Computed values

Within harmonic transition-state theory on RPBE//rev-vdW-DF2, the splitting of surface-bound SiH2Cl2 into adsorbed SiHCl2 and one hydrogen adatom on the silicon-terminated (10-12) face of TaSi2 precovered with 7.9 bromine atoms per square nanometer (lateral cell area: 1.53 nm²) (remark: the surface itself rearranges; the layer rearranges into a higher form than its reference, and a lower one may exist; the layer has a lower arrangement that the search missed; may include a further rebuilding of the surface; the barrier may be far too high, as the top wasn't joined to the reactant; no saddle, as the path falls straight to the products) is found to have a log₁₀(k_−1/s⁻¹), reverse step, per site with θ = 1 for each reacting adsorbate, T = 300 °C of 1.8. the reaction TiCpCl3* + SiCl3* → TiCpCl2* + SiCl4* on Si-terminated C49-TiSi2(021) (axes a < c < b) was studied in harmonic transition-state theory on rev-vdW-DF2 (remark: this method missed its lab check on barriers; the surface itself rearranges; a lower path, on which other bonds change too, may exist), where its log₁₀(k_−1/s⁻¹), reverse step, per site with θ = 1 for each reacting adsorbate, T = 300 °C equals -6.3. the reaction RhCl(CO)2* + Zn* → Rh(CO)2* + ZnCl* on Rh(111) was studied in harmonic transition-state theory on rev-vdW-DF2 (remark: this method missed its lab check on barriers; a ligand is bound by another atom than usual; close to its periodic image, so may depend on the cell's size; a lower path, on which other bonds change too, may exist), where its log₁₀(k_−1/s⁻¹), reverse step, per site with θ = 1 for each reacting adsorbate, T = 300 °C equals 8.8. Al(CH3)2* + CuI* → Al(CH3)2I* + Cu* on Al/Cu-terminated θ-CuAl2(101) was studied in harmonic transition-state theory on rev-vdW-DF2 (remark: this method missed its lab check on barriers; an adsorbate has partly split), where its log₁₀(k_−1/s⁻¹), reverse step, per site with θ = 1 for each reacting adsorbate, T = 300 °C equals 10.4. Within harmonic transition-state theory on RPBE//rev-vdW-DF2, bond scission in AlH(CH3)2* to give AlH(CH3)* and CH3* on the Al3Sc(111) slab terminated by Al and Sc and precovered with scandium at 10.3 atoms/nm² (lateral cell area: 1.16 nm²) (remark: an adsorbed state may be short-lived; the program warned about an electronic state; further bonds break past the saddle) is found to have a log₁₀(k_−1/s⁻¹), reverse step, per site with θ = 1 for each reacting adsorbate, T = 300 °C of 10.2. the dissociation of adsorbed CH3OH into adsorbed CH2OH and H on Cl-precovered Mo(110) (5.3 Cl atoms per nm²) (lateral cell area: 1.12 nm²) was studied in harmonic transition-state theory on optB88-vdW//rev-vdW-DF2 (remark: the same calculation in rev-vdW-DF2 missed its lab check on clean surfaces' barriers; the layer rearranges into a higher form than its reference, and a lower one may exist; the barrier may be too high, as the path starts above the reactants' lowest state), where its log₁₀(k_−1/s⁻¹), reverse step, per site with θ = 1 for each reacting adsorbate, T = 300 °C equals 4.7. Within harmonic transition-state theory on r2SCAN+rVV10//rev-vdW-DF2, the dissociation of Mo(CO)5* into Mo(CO)4* and CO* on Mo/N-terminated β-Mo2N(001) (remark: the same calculation in rev-vdW-DF2 missed its lab check on barriers; a bond is so stretched that an adsorbate may be little more than its pieces; a ligand is bound by another atom than usual; only an estimate, as no saddle converged) is found to have a log₁₀(k_−1/s⁻¹), reverse step, per site with θ = 1 for each reacting adsorbate, T = 300 °C of 11.4. Within harmonic transition-state theory on rev-vdW-DF2, the reaction Ru(acac)2(CO)2* → Ru(acac)(CO)2* + acac* on Ru(0001) (acac: acetylacetonate) (remark: this method missed its lab check on barriers; a ligand is bound by another atom than usual; DFT didn't follow the whole path) is found to have a log₁₀(k_−1/s⁻¹), reverse step, per site with θ = 1 for each reacting adsorbate, T = 300 °C of -7.0. the reaction SiH3Cl* → SiH2Cl* + H* on Si-terminated NbSi2(10-12) precovered with 7.8 CH3O per nm² (1.53 nm² cell) was studied in harmonic transition-state theory on optB88-vdW//rev-vdW-DF2 (remark: the same calculation in rev-vdW-DF2 missed its lab check on clean surfaces' barriers; the surface itself rearranges; the layer rearranges into a higher form than its reference, and a lower one may exist; the barrier may be far too high, as the top wasn't joined to the reactant; no saddle, as the path falls straight to the products), where its log₁₀(k_−1/s⁻¹), reverse step, per site with θ = 1 for each reacting adsorbate, T = 300 °C equals 6.7 and its log10(sr) at 300 °C, with sr the reactive sticking coefficient without blocking by the layer equals -10.0. Within harmonic transition-state theory on optB88-vdW//rev-vdW-DF2, NiCl2* dissociation to NiCl* + Cl* on the (100) face of Ni-terminated δ-Ni2Si, axes chosen so that b < a < c, carrying 11.5 H per nm² (lateral cell area: 1.05 nm²) (remark: the same calculation in rev-vdW-DF2 missed its lab check on clean surfaces' barriers; the layer rearranges into a higher form than its reference, and a lower one may exist) is found to have a log₁₀(k_−1/s⁻¹), reverse step, per site with θ = 1 for each reacting adsorbate, T = 300 °C of 5.4. Within harmonic transition-state theory on optB88-vdW//rev-vdW-DF2, the reaction Al(CH3CH(CH2)CH3)2(Cp)* → Al(CH3CH(CH2)CH3)2* + (Cp)* on Al/Cu-terminated η2-CuAl(001) (axes b < c < a) (remark: the same calculation in rev-vdW-DF2 missed its lab check on barriers) is found to have a log₁₀(k_−1/s⁻¹), reverse step, per site with θ = 1 for each reacting adsorbate, T = 300 °C of 7.5 and a log10 of the reaction probability per gas-surface collision at 300 °C of 0.0. Within harmonic transition-state theory on rev-vdW-DF2, the surface reaction SiH2Cl2(ads) → SiHCl2(ads) + H(ads) on Ni/Si-terminated NiSi(111) initially covered with CO at 8.6 per nm² (lateral cell area: 1.16 nm²) (remark: this method missed its lab check on clean surfaces' barriers; the layer rearranges into a higher form than its reference, and a lower one may exist; the surface itself rearranges; the barrier may be too high, as the path starts above the reactants' lowest state) is found to have a log₁₀(k_−1/s⁻¹), reverse step, per site with θ = 1 for each reacting adsorbate, T = 300 °C of 0.0. Within harmonic transition-state theory on RPBE//rev-vdW-DF2, Si2H6* dissociation into SiH3SiH2* and H* on the Si-terminated (112) surface of tetragonal MoSi2 with 16.9 preadsorbed F atoms per nm² (lateral cell area: 1.24 nm²) (remark: the surface itself rearranges; the layer rearranges into a higher form than its reference, and a lower one may exist; the layer has a lower arrangement that the search missed; may include a further rebuilding of the surface) is found to have a log₁₀(k_−1/s⁻¹), reverse step, per site with θ = 1 for each reacting adsorbate, T = 300 °C of 7.8. Within harmonic transition-state theory on optB88-vdW//rev-vdW-DF2, the CH4* → CH3* + H* elementary reaction on Si-terminated Mo3Si ((110) facet) with a CH3 precoverage of 7.4 per nm² (lateral cell area: 1.35 nm²) (remark: the same calculation in rev-vdW-DF2 missed its lab check on clean surfaces' barriers; the layer rearranges into a lower form than its reference; the layer has a lower arrangement that the search missed; the barrier may be too high, as the path starts above the reactants' lowest state; the layer rearranges into a higher form than its reference, and a lower one may exist) is found to have a log₁₀(k_−1/s⁻¹), reverse step, per site with θ = 1 for each reacting adsorbate, T = 300 °C of 9.1. the reaction HfCp2N* → HfCp2* + N* on Hf/N-terminated HfN(100) was studied in harmonic transition-state theory on r2SCAN+rVV10//rev-vdW-DF2 (remark: the same calculation in rev-vdW-DF2 missed its lab check on barriers; the barrier may be far too high, as the path may not begin at the reactant's lowest pose), where its log₁₀(k_−1/s⁻¹), reverse step, per site with θ = 1 for each reacting adsorbate, T = 300 °C equals 7.7. Within harmonic transition-state theory on RPBE//rev-vdW-DF2, the surface reaction H2O2(ads) → 2 OH(ads) on Ir(111) with 1.9 preadsorbed Cp ligands per nm² (lateral cell area: 1.61 nm²) (remark: the layer has a lower arrangement that the search missed) is found to have a log₁₀(k_−1/s⁻¹), reverse step, per site with θ = 1 for each reacting adsorbate, T = 300 °C of -7.7.